Simulation summary

Within RPBE-D3//r²SCAN+rVV10, CH4 adsorbed on amorphous SiO2 with 2.1 OSiMe3 and 2.1 OH per nm² (coverage 0.69 per nm², intact) (remark: not checked against measurements; one small patch, and a learned potential made the glass; the surface is metastable, as it has a lower form) is found to have an E<sub>slab</sub>+ads − E<sub>slab</sub> − E<sub>ads</sub>,free of -0.23 eV.